{"compound": "SrZrSb₂", "space_group": "R3̄m", "method": "r2SCAN+rVV10", "C_abs/V of a small sphere in water (400–700 nm) [μm²/μm³]": 14, "C_abs/V of a small sphere in water (700–1350 nm) [μm²/μm³]": 6.3}